Crystal & Symmetry & Case & Functional & Remark & Result \\
\hline
ZnCl$_2$ adsorbed on hydroxylated wurtzite ZnO(0001) with 5.6 bridging OH per nm² & - & non-dissociative adsorption, θ = 0.92 nm⁻² & r2SCAN+rVV10 & not checked against measurements; the slab has an unscreened polarization field; a bond of the surface opens & ΔE$_{ads}$ (negative means binding) -2.82 eV \\
wurtzite Al$_{0.67}$Sc$_{0.33}$N(0001) film sandwiched between Ti-terminated TiN(111) electrodes under short-circuit conditions & - & 8 cation planes thick, ordered alloy with zigzag chains of the rarer cation, rock-salt TiN strained to fit the film, abrupt single-domain model, with 1/3 N removed for each outermost cation at its top interface, at the bottom electrode & PBEsol on r2SCAN+rVV10 geometries & the same calculation in r2SCAN+rVV10 missed its lab check; the electrode is strained by up to 5.6%; a band edge may be pinned at the Fermi level; includes any change in the interface's bonding & change in the interfacial barrier E$_C$ − E$_F$ on ferroelectric switching (P away from minus toward the electrode) -1.07 eV \\
reaction Zr(N(CH3)2)4* → Zr(CH3NCH2)(N(CH3)2)3* + H* on Si-terminated ZrSi2(021) (axes c < a < b) & - & - & RPBE//rev-vdW-DF2 & - & E$_a$,app (from the gas-phase reactant) 1.69 eV \\
the reaction SiF3N(CH3)2* → N(CH3)2* + SiF3* on Si-terminated C49-TiSi2(021) (axes a < c < b) & - & - & RPBE//rev-vdW-DF2 & DFT didn't follow the whole path; the reactant is unbound in this method, so this means little & activation barrier relative to the adsorbed reactant 1.30 eV \\
[NbO(NH$_2$OH)(OH)$_3$(H$_2$O)] dissolved in water & - & distorted octahedral, singlet, ligand bound by 1 O on N, protonated at amine N; ligand, in any protonation state: hydroxylamine & B3LYP-D4/C-PCM with no outer waters & - & bond length from Nb to the ligand's O on N 2.153 Å; length of the terminal Nb–oxo bond 1.745 angstrom; shortest Nb–OH bond length 1.967 angstrom; max. niobium–hydroxide bond length r(Nb–OH) 2.018 angstrom; Nb–O(H2O) bond length 2.514 angstrom \\
amorphous SiO$_2$ surface bearing 4.1 OH groups per nm² & - & reaction OH* + Hacac → acac* + H2O (Hacac = acetylacetone (enol)), surface cell area 1.45 nm², p = 10 Pa & transition-state theory on ωB97M-V//r2SCAN+rVV10 & not checked against measurements; one patch of a glass that a learned potential made; the slab has a lower form & Arrhenius desorption energy E$_{des}$ of the gaseous product, T = 250 °C 0.37 eV; base-10 logarithm of the product desorption rate constant in s⁻¹ at 250 °C 12.5 \\
reaction of HF$_2$⁻ with the SiGe oxide model cluster SiF$_3$-OGe(OH)$_3$ in water that breaks the Si–O bond & - & 3 additional explicit water molecules, 1 M etchant, associative mechanism & ωB97M-V/SMD//B3LYP-D4 & this method missed its lab check & contribution of the gas-phase electronic energy to Δ‡G at T = 25 °C -58.1 kJ/mol; implicit-solvent correction to the activation free energy at 25 °C 86.7 kJ/mol; zero-point energy contribution to the Gibbs free energy of activation at 25 °C -1.2 kJ/mol; thermal enthalpy correction to ΔG‡ (excluding ZPE) at 25 °C 0.5 kJ/mol; entropic contribution (−TΔS‡) to the Gibbs free energy of activation at 25 °C -4.0 kJ/mol \\
ferroelectric orthorhombic HfO$_2$ & - & $\mathrm{Ag_{i}}$ migration, path: the lowest for long-range travel along one line, charge +1 & r2SCAN meta-GGA & a rival form or path lies close; not checked against measurements & activation volume for migration (positive when the barrier increases with pressure) 3.0 Å3; ∂E$_m$/∂ε$_{biax}$ in the (001) plane, tensile strain positive -122 meV/%; change in migration barrier per unit tensile strain, uniaxial stress along [100] -97 meV/% \\
vacancy-compensated Sr-doped Hf$_{0.5}$Zr$_{0.5}$O$_2$ (monoclinic, P21/c) with 3.12% Sr on cation sites and 1.56% vacancies on O sites & - & epitaxially strained to the (001) plane of the polar phase at +2% biaxial strain, in its own lowest-energy orientation, single Zr$_{16}$Hf$_{15}$SrO$_{63}$ SQS & HSE06 on r2SCAN+rVV10 geometries & not checked against measurements & calculated bandgap (counting any defect levels) 5.34 eV \\
4H-SiC & - & Sc-for-C substitution, 4H structure, Sc relaxed to an interstitial-like position next to the vacant hexagonal carbon site, defect charge +1, excluding scattering by free carriers, mean over crystal directions & PBEsol (partly with r2SCAN force constants) + T-matrix and Boltzmann transport & the same calculation in r2SCAN missed its lab check on dopants that give free carriers; the defect's scattering is probably a little low; rough, as it's largely extrapolated to long waves; from a small supercell, whose images affect the defect strongly & lattice thermal conductivity at 300 K for a defect concentration of 1 × 10²¹ cm⁻³ 66.9 W/m·K \\
bare Cu(111) surface & - & reaction Hf(NEtMe)4 → C12H31HfN4* + H* (by C-H scission; Hf(NEtMe)4 = tetrakis(ethylmethylamido)hafnium) at a full inhibitor layer of 3-hexyne (bound by hexyne → C6H9* + ½ H2; 2.7 per nm²), A = 1.48 nm² per cell & optB88-vdW//r2SCAN+rVV10 & not checked against measurements; an unconfirmed saddle; the inhibitors move aside, over an unknown barrier & transition-state energy relative to the separated reactants 0.61 eV; activation barrier from the adsorbed state 1.64 eV; transition-state energy difference between the inhibited and uninhibited surfaces (inhibited − uninhibited, each at its best site) 1.53 eV \\
gas-phase reaction MoO2Br2 + SiH(OSiH3)3 → Mo(OSi(OSiH3)3)(OH)Br2 & - & second reactant: a molecular model of a hydride; surface modeled: silica & ωB97X-D3(BJ) & - & ΔS‡(298 K, 1 bar) relative to separated reactants on the singlet surface -188.7 J/(mol K); ZPE(TS) − ΣZPE(isolated reactants) for the singlet path -5.1 kJ/mol \\
monoclinic HfO$_2$ in P21/c symmetry with an Si fraction of 6.25% on the cation sites, dopants occupying neighbouring cation planes in turn, the planes normal to c of the polar phase & - & Hf$_{30}$Si$_2$O$_{64}$ periodic cell, no epitaxial constraint, relaxed lattice & r2SCAN+rVV10 & not checked against measurements & Hill-averaged bulk modulus 201 GPa; modulus of rigidity (Hill average) 91 GPa \\
additional Al atom in organosilicate glass (SiCOH) containing one CH3 group for every three Si & - & midgap Fermi level & r2SCAN+rVV10 on r2SCAN geometries & not checked against measurements; the glass is a bond-switching model & minimum-energy charge state q 1 e \\
trisilylamine adsorbed on hydroxylated anatase TiO2(001), with 4.7 terminal OH per nm² & - & non-dissociative adsorption, θ = 0.78 nm⁻² & r2SCAN+rVV10 & the real surface's reconstruction is left out & surface deformation energy 1.40 eV; adsorbate deformation energy 2.49 eV; interaction energy between the distorted adsorbate and distorted surface -4.64 eV; nonlocal dispersion contribution to the adsorption energy -0.59 eV \\
amorphous InGaZnO$_4$ cooled from the melt at 3 K/ps & - & O atom (bonded to 1 In and 2 Zn; 1.68 Å from the defect) at interstitial H (charge +1; as a hydroxyl; nearest metals Zn at 2.4 Å, Zn at 2.4 Å, In at 2.6 Å, Zn at 2.7 Å and In at 2.9 Å) & r2SCAN meta-GGA & such values missed their lab check; a learned potential made the glass & ¹⁷O NMR quadrupolar coupling parameter C_Q -3.49 MHz; electric field gradient asymmetry parameter 0.87 \\
bare amorphous Al2O3 & - & reaction Hf(NEtMe)4 → Hf(NEtMe)3* + NEtMe* (Hf(NEtMe)4 = tetrakis(ethylmethylamido)hafnium), 1.11 nm² cell, gas at 10 Pa & transition-state theory on rev-vdW-DF2//r2SCAN+rVV10 & this method missed its lab check on sticking probabilities; an unconfirmed saddle; crowded by its periodic images; one patch of a glass that a learned potential made; with estimated vibrations & common logarithm of the rate coefficient for the reverse process (per second) at 250 °C 12.3 \\
the reaction CH3CCCCH3* → CH3CCCCH2* + H* on Co/Si-terminated CoSi2(110) & - & - & harmonic transition-state theory on r2SCAN+rVV10//rev-vdW-DF2 & the same calculation in rev-vdW-DF2 missed its lab check on barriers & 200 °C forward rate constant, log10(k/s⁻¹) 9.2; 300 °C forward rate constant, log10(k/s⁻¹) 9.6; 400 °C forward rate constant, log10(k/s⁻¹) 10.0; log10 of the reverse rate constant in s⁻¹ at 300 °C, per site at unit coverages 8.8 \\
Nb & Im$\bar{3}$m, no. 229 & under uniaxial tension along [110], all other stress components relaxed & r2SCAN meta-GGA & this method missed its lab check; the structure may change to another form before the highest stress; in r2SCAN an instability sets in before the peak & tensile σ$_{ideal}$ (first true-stress peak) 28.4 GPa; normalised ideal strength σ$_{id}$/E 0.698 \\
cubic In$_2$O$_3$ & - & W-for-In substitution, charge +3, on the In site with 6 O at 2.13 to 2.23 Å, atom: O with 1 W at 1.88 Å and 3 In at 2.32 to 2.43 Å, 1.9 Å from the defect & PBEsol ΔSCF on r2SCAN geometries & such values missed their lab check & ΔE$_B$(O 1s) relative to the perfect crystal 1.84 eV \\
intralayer S interstitial in free-standing monolayer Janus 2H-WSSe & - & - & r2SCAN+rVV10 & the same atoms are lower as another defect; not checked against measurements & neutral formation energy referenced to α-S 5.37 eV \\
the gas-phase dissociative ionization e⁻ + Nb(NMe2) → Nb + NMe2⁺ + 2 e⁻ & - & - & r2SCAN-D4//ωB97X-D3(BJ) & not checked against measurements; a ground state's spin is unsure; the ion is taken intact, though it has a lower isomer & E$_{th}$ (thermochemical, 0 K) 11.95 eV \\
TiN(111), with a full layer of O in the places of the next N, and H on one O in three, carrying the product of O-H* + RuO4 → O* and (RuO4·H)* & - & reaction RuO3(OH)* + H2 → (RuO3(OH)·H2)* (with its H-H bond parted), A = 0.93 nm² per cell & rev-vdW-DF2//r2SCAN+rVV10 & not checked against measurements; a structure isn't fully relaxed; other bonds change too; the path runs on past a lower product; the reference surface relaxed to a lower form & reaction energy to the adsorbed products relative to the separated reactants (annealed surface) -1.17 eV \\
AlMe2(OiPr) adsorbed on a free monolayer of MoS2 & - & non-dissociative adsorption, θ = 0.72 nm⁻² & ωB97M-V//r2SCAN+rVV10 & not checked against measurements; counts from the monomer, though the vapour can be largely dimers & ΔE$_{ads}$ (negative means binding) -0.78 eV \\